* Ca₃Ag₂Ga (P4/mmm, tetragonal): r²SCAN DOS within ~0.2 eV of E_F 0.569 states/eV per atom
* TiMnSb (P4/nmm), +3.38% shear strain between [001] and [100]: r²SCAN DOS within ~0.2 eV of E_F 0.453 states/eV per atom, E_strained − E_unstrained 1.799 meV per atom, σ_shear 1.018 GPa
* TiZnPb₂ (P4/mmm, tetragonal): optB86b-vdW DOS within ~0.2 eV of E_F 0.678 states/eV per atom
* TaC (Cmcm, orthorhombic), constrained to the TaB lattice: TM DOS within ~0.2 eV of E_F 0.486 states/eV per atom, Fermi-surface average of v_F 6.386 10⁵ m/s
* TiZnIn₂ (P4/mmm, tetragonal): HSE03 DOS within ~0.2 eV of E_F 0.291 states/eV per atom, Fermi-surface average of v_F 6.704 10⁵ m/s, Hill shear modulus 52.17 GPa, Hill-averaged Young's modulus 131.4 GPa, C11 166.7 GPa, C12 50.21 GPa
* Tl₄SSe (C2/m, monoclinic), -2.4% (010) biaxial strain: r²SCAN+rVV10 DOS within ~0.2 eV of E_F 0.069 states/eV per atom
* Au₃CuIn₂ (P3m1, trigonal), constrained to the Au₃AgIn₂ lattice: HSE DOS within ~0.2 eV of E_F 0.250 states/eV per atom
* Hg₃Ga₃Se₄Te₂, atomically thin sheet: GGA-PBEsol DOS within ~0.2 eV of E_F 0.235 states/eV per atom
* Ni3Sb2 (Ibam), +2% biaxial strain in the (001) plane: mBEEF DOS within ~0.2 eV of E_F 0.436 states/eV per atom
* simple hexagonal Si (P6/mmm): LDA (VWN) DOS within ~0.2 eV of E_F 0.375 states/eV per atom, Fermi-surface average of v_F 14.30 10⁵ m/s
* Ru₂CoPt₄Al (P4/mmm, tetragonal), constrained to the Ru₂CoPt₄Cu lattice: r²SCAN DOS within ~0.2 eV of E_F 0.797 states/eV per atom, spin polarization near E_F 0.21 %, largest on-site spin moment 2.244 μB
* CrRh₆Au (P4/mmm, tetragonal): WC DOS within ~0.2 eV of E_F 1.044 states/eV per atom, spin polarization near E_F 11.88 %, largest on-site spin moment 0.716 μB
* IrNi₄ (I4/mmm, tetragonal): r²SCAN+rVV10 DOS within ~0.2 eV of E_F 1.283 states/eV per atom, spin polarization near E_F -54.82 %, largest on-site spin moment 0.808 μB
* A15 Ti3Ir (Pm-3n), +2% uniaxial strain along [001], other dimensions held: BLYP DOS within ~0.2 eV of E_F 1.464 states/eV per atom
* PbLi₄P₂ (Cmmm, orthorhombic): vdW-DF3-opt1 DOS within ~0.2 eV of E_F 0.371 states/eV per atom
* Hf₂Zn₃Al₃ (Pmmm, orthorhombic): AM05 DOS within ~0.2 eV of E_F 0.272 states/eV per atom